DFT results

| Formula | Symmetry | Case | Functional | Remark | Specific surface energy [J m⁻²] | measured |
|---|---|---|---|---|---|---|
| Ni3Sn4 | C2/m | (001) surface, 5.1 Å film | DFT-LDA | doubtful: it includes the strain energy of another functional's geometry | 1.07 | - |
| PtSn4 | Ccce | (001) facet, film thickness 9.6 Å | rev-vdW-DF2 | doubtful: it includes the strain energy of another functional's geometry | 0.80 | - |
| rock-salt AlAs | Fm-3m | (001) surface, 13.1 Å film | MS2 | doubtful: it includes the strain energy of another functional's geometry | 0.52 | - |
| dinickel boride | I4/mcm | (101) facet, film thickness 4.8 Å | PET-OMat-S (machine-learned potential) | - | 2.25 | - |
| B2 RuTi | Pm-3m | (110) surface, 8.6 Å film | r2SCAN meta-GGA | - | 2.81 | - |
| CuZnSe2 | R3m | (11-20) facet, film thickness 7.8 Å | DFT (PBEsol) | - | 0.48 | - |
| ditantalum silicide | I4/mcm | (101) facet, film thickness 3.9 Å | DFT-LDA | doubtful: it includes the strain energy of another functional's geometry | 2.94 | - |
| InGa3N4 | Cm | (010) surface, 8.2 Å film | r2SCAN+D3(BJ) | doubtful: it includes the strain energy of another functional's geometry | 2.00 | - |
| Y2AlSi2 | Immm | (100) facet, film thickness 6.1 Å | DFT (PBE) | - | 1.41 | - |
| hcp Cu | P63/mmc | (0001) surface, 10.5 Å film | DFT (PBE) | - | 1.31 | Cu (Fm-3m): mean surface energy 1.72 J/m² (polycrystal) |
| Co3Ga | P6_3/mmc | (0001) facet, film thickness 6.1 Å | WC | doubtful: it includes the strain energy of another functional's geometry | 2.14 | - |
| SrCa4S5 | R-3m | (11-20) facet, film thickness 8.1 Å | DFT (PBEsol) | - | 0.94 | - |
| SiO2 | Pna21 | (100) surface, 5.1 Å film | DFT-LDA | doubtful: it includes the strain energy of another functional's geometry | 0.82 | SiO2 (amorphous): mean surface energy 0.259 J/m² (296 K, surface in air, HF solution calorimetry) |
| Na2CoGaO4 | C2/m | (010) facet, film thickness 4.4 Å | r2SCAN+rVV10 | - | 1.98 | - |
| zinc-blende CdS | F-43m | (110) surface, 10.5 Å film | DFT (PBEsol) | doubtful: it includes the strain energy of another functional's geometry | 0.43 | - |
| zinc blende aluminium phosphide | F-43m | (110) facet, film thickness 9.7 Å | SCAN | doubtful: it includes the strain energy of another functional's geometry | 1.07 | - |
| Sc3InN4 | R-3m | (11-20) surface, 8.0 Å film | DFT (PBEsol) | - | 2.57 | - |
| Al2GaPAs2 | Imm2 | (100) facet, film thickness 7.9 Å | DFT (PBEsol) | - | 0.81 | - |
| In5P4Sb | R3m | (11-20) surface, 6.4 Å film | PET-OMat-S+D3(BJ) (machine-learned potential) | - | 0.71 | - |
| In2GaAs2Sb | Imm2 | (010) facet, film thickness 19.3 Å | PET-MAD-S 1.6 (machine-learned potential) | - | 0.59 | - |
| molybdenum | - | (110) facet, film thickness 6.6 Å | DFT (PBEsol) | - | 3.20 | Mo (Im-3m): mean surface energy 1.96 J/m² (at melting point) |
| PZT 50/50 | Amm2 | (010) facet, film thickness 4.0 Å | DFT-LDA | doubtful: it includes the strain energy of another functional's geometry | 1.18 | - |
| Cu2CdSn | P-6m2 | (11-20) facet, film thickness 4.2 Å | PET-MAD-S 1.6 (machine-learned potential) | - | 0.93 | - |
| dihafnium sulfide | P6_3/mmc | (10-10) facet, film thickness 11.6 Å | DFT (PBEsol) | - | 2.23 | - |
| barium disilicide | P6/mmm | (11-20) facet, film thickness 8.2 Å | PET-OMAD-S (machine-learned potential) | - | 0.47 | - |
| MoSi2-type FeAl2 | - | (100) facet, film thickness 5.9 Å | DFT-LDA | doubtful | 2.87 | - |
| Au2Cu2InSn | I4mm | (100) surface, 6.0 Å film | PET-MAD-S 1.6 (machine-learned potential) | - | 0.90 | - |
| rock-salt AgCl | Fm-3m | (001) surface, 10.9 Å film | WC | doubtful: it includes the strain energy of another functional's geometry | 0.21 | - |
| K4ZnCSe | R3m | (11-20) facet, film thickness 13.8 Å | MACE-MPA-0 (machine-learned potential) | - | 0.19 | - |
| zirconium nickel tin half-Heusler | - | (110) facet, film thickness 10.7 Å | DFT-LDA | - | 2.25 | - |
| sudburyite (palladium antimonide) | P6_3/mmc | (11-20) facet, film thickness 8.1 Å | optB88-vdW | doubtful: it includes the strain energy of another functional's geometry | 0.91 | - |
| lithium indium oxide | R-3m | (11-20) facet, film thickness 4.8 Å | r2SCAN meta-GGA | doubtful: it includes the strain energy of another functional's geometry | 1.63 | - |